DFT results

## amorphous In-Ga-Zn oxide (In:Ga:Zn = 2:3:1), In atom (bonded to 6 O; to 5 O without the defect; 2.66 Å from the defect) at interstitial H (charge +1; as a hydroxyl; nearest metals Ga at 2.6 Å, In at 2.7 Å, In at 2.7 Å, Zn at 3.2 Å and Ga at 3.2 Å)
HSE06 on r²SCAN geometries results
remark: such values missed their lab check, which had only other elements; a learned potential made the glass; includes a lasting rearrangement of the glass
¹¹⁵In nuclear quadrupole coupling constant (C_Q): -293 MHz

## amorphous In-Ga mixed oxide with a molar In-to-Ga ratio of 2:1, In atom (bonded to 6 O; 3.60 Å from the defect) at an O vacancy holding one H (charge -1; as H on metal; the missing O was bonded to 1 In and 2 Ga; nearest metals In at 1.7 Å, Ga at 1.9 Å, Ga at 2.4 Å, In at 3.2 Å and Ga at 3.4 Å)
r2SCAN results
remark: such values missed their lab check, which had only other elements; a learned potential made the glass; it may ionize in a larger cell; metals trap two of the electrons, and in HSE06 such forms are almost never as stable as charge +1
¹¹⁵In nuclear quadrupole coupling constant (C_Q): 321 MHz
ηQ: 0.32